DFT results

Calculations on CdPbSSe (space group R3m) ((10-10) plane strained biaxially by +2%) with HSE06@PBE yield a computed smallest direct gap of 1.470 eV.